First-principles data

Crystal & Symmetry & Method & Magnetic moment [μB/atom] \\
\hline
VO$_{2}$(R) & - & PBE+U & 0.33 \\
TiAlO3 & R3c & LDA & 0.20 \\